Computed values

Compound & Symmetry & Functional & Result & expt. \\
\hline
NbP2Se7 & Cccm & r2SCAN+rVV10 & mass per unit volume 4.39 g/cm³; decomposition energy (negative if stable) -2 meV per atom; cohesive energy of the solid 3.64 eV/atom & - \\
Na3BP2O8 & C2/c & r²SCAN & mass per unit volume 2.74 g/cm³; decomposition energy (negative if stable) -7 meV per atom; cohesive energy of the solid 5.25 eV/atom & density = 2.72 g/cm³ (monoclinic, X-ray density) \\
nickel iridium sulfide Ni2Ir2S5 & C2/c & r2SCAN+rVV10 & mass per unit volume 7.71 g/cm³; decomposition energy (negative if stable) 153 meV per atom; cohesive energy of the solid 4.85 eV/atom; density of states at the Fermi level 0.60 per eV per atom & - \\
Cu2TaAl intermetallic & Fm-3m & r²SCAN & mass per unit volume 10.03 g/cm³; decomposition energy (negative if stable) 215 meV per atom; cohesive energy of the solid 4.87 eV/atom; density of states at the Fermi level 0.41 per eV per atom & - \\
CrO6RuSmSr & P2/c & r²SCAN & mass per unit volume 6.94 g/cm³ & - \\
barium scandium phosphide Ba3Sc2P4 & Pnna & r²SCAN & mass per unit volume 3.75 g/cm³; decomposition energy (negative if stable) 94 meV per atom; cohesive energy of the solid 4.44 eV/atom & - \\
FIn2Li3Se4 & P-42_1m & r²SCAN & mass per unit volume 4.27 g/cm³; decomposition energy (negative if stable) 47 meV per atom; cohesive energy of the solid 3.48 eV/atom & - \\
lanthanum molybdenum nitride LaMo3N5 & Pma2 & r²SCAN & mass per unit volume 7.47 g/cm³; decomposition energy (negative if stable) -62 meV per atom; cohesive energy of the solid 5.93 eV/atom; density of states at the Fermi level 0.15 per eV per atom & - \\